Simulation summary

PBEsol predicts that bulk diffusion of tungsten in bcc molybdenum (remark: the same calculation in r2SCAN missed its lab check) has a migration barrier of the pair of substitutional W and a vacancy on Mo sites of 1.50 eV.